Simulation summary

Task: estimate the harmonic transition-state theory on RPBE//rev-vdW-DF2 result for SiH3Cl(ad) → SiH3(ad) + Cl(ad) on Ni/Si-terminated NiSi(111) precovered with CO at 8.6 × 10¹⁴ cm⁻² (slab area 1.16 × 10⁻¹⁴ cm² per cell) (remark: the barrier may be too high, as the path starts above the reactants' lowest state; the surface itself rearranges; the layer rearranges into a higher form than its reference, and a lower one may exist).
Answer: log10 of the reaction probability per collision from the gas (300 °C, if the layer doesn't block it) -28.2